Computed values

Crystal, Space group, System, Theory, Remark, Isotropic hyperfine coupling constant a_iso of ⁹⁹Tc [MHz], ⁹⁹Tc dipolar hyperfine constant b (A∥ = a + 2b) [MHz]
β-silicon nitride, #176, "silicon-site technetium, charge 0, spin 1/2, about Cs symmetry, nucleus: Tc with 4 N at 1.87 to 2.02 Å, part of the defect and with the most spin", PBEsol on HSE06 geometries, "transition-metal guests' couplings missed their lab check; the orbital term is left out, and may be large", -199, -117